DFT results

crystal  case  method  remark  result
N2O adsorbed on silicon (100)-(2×1) terminated with one F per dimer atom  associative (non-dissociative) adsorption at 0.85 nm⁻²  HSE06-D3//r²SCAN+rVV10  not checked against measurements; at best metastable, as a reacted form is lower in r2SCAN+rVV10  E_ads (negative for stable adsorption) -0.33 eV
CH3NCCH2 adsorbed on the Si-terminated NiSi2(111) surface  -  r²SCAN+rVV10//rev-vdW-DF2  the same calculation in rev-vdW-DF2 missed its lab check  adsorption energy (negative values indicate binding) -2.36 eV; energy of formation from CH4(g), NH3(g) and H2(g) 3.33 eV
SiH3Br adsorbed on Si-terminated tetragonal MoSi2(112)  -  optB88-vdW//rev-vdW-DF2  the same calculation in rev-vdW-DF2 missed its lab check  adsorption energy (negative values indicate binding) -0.46 eV; energy of formation from SiH4(g), HBr(g) and H2(g) -1.22 eV
XeF2 adsorption complex on Si0.5Ge0.5(100)-(2x1) at an chlorine coverage of one atom per dimer atom  associative (non-dissociative) adsorption at 0.82 nm⁻²  ωB97M-V//r²SCAN+rVV10  not checked against measurements; one random arrangement of the alloy; at best metastable, as a reacted form is lower in r2SCAN+rVV10  E_ads (negative for stable adsorption) -0.52 eV
ZrCl4 on dehydrated amorphous SiO2 with strained, exposed Si and 1.4 free OH/nm²  associative (non-dissociative) adsorption at 0.69 nm⁻²  HSE06-D3//r²SCAN+rVV10  the same calculation in r2SCAN+rVV10 missed its lab check; one small patch, and a learned potential made the glass; the surface is metastable, as it has a lower form; at best metastable, as a reacted form is lower in r2SCAN+rVV10  E_ads (negative for stable adsorption) -1.22 eV
Si(CH3)3(N(C(CH3)(NCH3))(CH3)) adsorbed on Ir(111)  -  RPBE//rev-vdW-DF2  the same calculation in rev-vdW-DF2 missed its lab check  adsorption energy (negative values indicate binding) 0.70 eV; formation energy relative to CH4(g), NH3(g), SiH4(g) and H2(g) 7.11 eV
GaEt3 adsorbed on Mo(110), with half a layer of O in threefold hollows (2×1)  coverage 0.89 per nm², intact  vdW-DF2  not checked against measurements; at best metastable, as a reacted form is lower in r2SCAN+rVV10  E_ads (negative for stable adsorption) -0.90 eV
HfI4 on a suspended single layer of MoS2  associative (non-dissociative) adsorption at 0.72 nm⁻²  r²SCAN+rVV10  not checked against measurements  E_ads (negative for stable adsorption) -0.56 eV
NH3* on the Si-terminated RhSi(011) surface (MnP structure type, axes b < a < c)  -  optB88-vdW//rev-vdW-DF2  the same calculation in rev-vdW-DF2 missed its lab check  adsorption energy (negative values indicate binding) -1.14 eV
SiH3(OH) on hydroxylated α-Al2O3(0001) with 15.3 bridging OH per nm²  associative (non-dissociative) adsorption at 0.73 nm⁻²  r²SCAN+rVV10  not checked against measurements  E_ads (negative for stable adsorption) -0.84 eV
SiH4 on O-terminated TiN(111), with 1 ML O in the next-layer N sites and 1/3 of the O atoms capped by H  associative (non-dissociative) adsorption at 1.08 nm⁻²  rev-vdW-DF2  not checked against measurements; an idealized termination  E_ads (negative for stable adsorption) -0.29 eV
AlEt3 adsorbed on hydroxylated monoclinic HfO2(-111), with 2.3 terminal OH, 2.3 bridging OH and 2.3 H2O per nm²  coverage 0.76 per nm², intact  rev-vdW-DF2//r²SCAN+rVV10  not checked against measurements; counts from the monomer, though the vapour can be largely dimers; a bond of the surface opens  E_ads (negative for stable adsorption) -1.52 eV
CH2CHCHCH2-precovered Ru(0001) (2.0 CH2CHCHCH2 per nm²) with adsorbed H2  A = 1.02 nm²  rev-vdW-DF2  this method missed its lab check on clean surfaces; an adsorbed state may be short-lived  adsorption energy (negative values indicate binding) -0.40 eV
SiMe4 adsorbed on amorphous InGaZnO4 with 6.9 OH per nm²  associative (non-dissociative) adsorption at 0.86 nm⁻²  HSE06-D3//r²SCAN+rVV10  not checked against measurements; one small patch, and a learned potential made the glass; the surface is metastable, as it has a lower form  E_ads (negative for stable adsorption) -0.69 eV
NbCl3 adsorbed on Si-terminated NbSi2(10-12)  -  optB88-vdW//rev-vdW-DF2  the same calculation in rev-vdW-DF2 missed its lab check; the surface itself rearranges  adsorption energy (negative values indicate binding) -4.24 eV; formation energy referenced to solid Nb and gas-phase HCl and H2 -4.75 eV
adsorbed Cl atom on the Si-terminated TiSi(210) surface (b < c < a)  -  optB88-vdW//rev-vdW-DF2  the same calculation in rev-vdW-DF2 missed its lab check  adsorption energy (negative values indicate binding) -3.76 eV; E_form using HCl gas and H2 gas as references -1.56 eV
EtOH adsorbed on hydroxylated β-Ga2O3(010), with 5.8 terminal OH and 5.8 bridging OH per nm²  coverage 0.73 per nm², intact  rev-vdW-DF2//r²SCAN+rVV10  not checked against measurements  E_ads (negative for stable adsorption) -0.90 eV
SiH3Br adsorbed on W(110)  -  optB88-vdW//rev-vdW-DF2  the same calculation in rev-vdW-DF2 missed its lab check; some starts fell apart, so it may be short-lived  adsorption energy (negative values indicate binding) -2.55 eV; energy of formation from SiH4(g), HBr(g) and H2(g) -3.31 eV
SiCl4 on the bare p(2×2)-reconstructed Ge(100) surface with buckled dimers  associative (non-dissociative) adsorption at 0.78 nm⁻²  ωB97M-V//r²SCAN+rVV10  the same calculation in r2SCAN+rVV10 missed its lab check; at best metastable, as a reacted form is lower in r2SCAN+rVV10  E_ads (negative for stable adsorption) -0.55 eV
MoOCl4 adsorbed on 4H-SiC(0001) with monolayer OH termination of the top Si atoms  associative (non-dissociative) adsorption at 1.02 nm⁻²  HSE06-D3//r²SCAN+rVV10  not checked against measurements; the program warned about an electronic state; the gap nearly closes, so it's sensitive to the cell and method; an idealized termination  E_ads (negative for stable adsorption) -0.64 eV
Al(C2H5)2(acac) adsorbed on Al-terminated RuAl(100)  acac: acetylacetonate  rev-vdW-DF2  this method missed its lab check  adsorption energy (negative values indicate binding) -2.72 eV; formation energy (reference phases: Al(s), CH4(g), H2O(g), H2(g)) 3.52 eV
HexSH adsorbed on amorphous Si2N2O with 1.7 NH2, 3.4 OH and 3.4 NH per nm²  associative (non-dissociative) adsorption at 0.85 nm⁻²  rev-vdW-DF2//r²SCAN+rVV10  not checked against measurements; one small patch, and a learned potential made the glass; the surface is metastable, as it has a lower form  E_ads (negative for stable adsorption) -0.74 eV
CO on Rh(111) with 4.0 preadsorbed O atoms per nm²  A = 1.01 nm²  r²SCAN+rVV10//rev-vdW-DF2  the same calculation in rev-vdW-DF2 missed its lab check on clean surfaces; the search may have missed a lower arrangement of the layer; the slab's lower magnetic state isn't used  adsorption energy (negative values indicate binding) -2.13 eV; change in adsorption energy relative to the clean surface (positive = weaker binding) 0.17 eV
TiI4 adsorbed on the Al-terminated Al3Ti(110) surface  -  optB88-vdW//rev-vdW-DF2  the same calculation in rev-vdW-DF2 missed its lab check  adsorption energy (negative values indicate binding) -2.42 eV; formation energy referenced to solid Ti and gas-phase HI and H2 -7.16 eV
W(NtBu)2(NMe2)2 adsorbed on bare Cu(111)  associative (non-dissociative) adsorption at 0.67 nm⁻²  vdW-DF2  the same calculation in r2SCAN+rVV10 missed its lab check  E_ads (negative for stable adsorption) -0.71 eV
PhSH adsorbed on amorphous Si3N4 with 4.3 NH2 and 4.3 NH per nm²  associative (non-dissociative) adsorption at 0.86 nm⁻²  ωB97M-V//r²SCAN+rVV10  not checked against measurements; one small patch, and a learned potential made the glass; the surface is metastable, as it has a lower form  E_ads (negative for stable adsorption) -0.81 eV
N2 adsorbed on bare GaN(10-10)  coverage 1.01 per nm², intact  HSE06-D3//r²SCAN+rVV10  not checked against measurements  E_ads (negative for stable adsorption) -0.27 eV
AlMe3 adsorbed on hydroxylated anatase TiO2(001), with 4.7 terminal OH per nm²  associative (non-dissociative) adsorption at 0.78 nm⁻²  RPBE-D3//r²SCAN+rVV10  not checked against measurements; the real surface's reconstruction is left out; counts from the monomer, though the vapour can be largely dimers; at best metastable, as a reacted form is lower in r2SCAN+rVV10  E_ads (negative for stable adsorption) -1.17 eV
octafluorocyclobutane adsorbed on bare Co(0001)  coverage 1.19 per nm², intact  vdW-DF2  the same calculation in r2SCAN+rVV10 missed its lab check  E_ads (negative for stable adsorption) -0.31 eV
PH3 adsorbate on hydroxylated hexagonal wurtzite ZnO(10-10) with surface densities of 3.0 nm⁻² terminal OH, 3.0 nm⁻² bridging OH and 3.0 nm⁻² H2O  associative (non-dissociative) adsorption at 0.75 nm⁻²  HSE06-D3//r²SCAN+rVV10  not checked against measurements  E_ads (negative for stable adsorption) -0.36 eV
Zr(NMe2)4 adsorbed on hydroxylated bixbyite Y2O3(111), with 3.1 bridging OH per nm²  coverage 0.52 per nm², intact  rev-vdW-DF2//r²SCAN+rVV10  not checked against measurements  E_ads (negative for stable adsorption) -1.96 eV
aniline adsorbed on bare Pt(111)  coverage 0.94 per nm², intact  vdW-DF2  the same calculation in r2SCAN+rVV10 missed its lab check  E_ads (negative for stable adsorption) -0.64 eV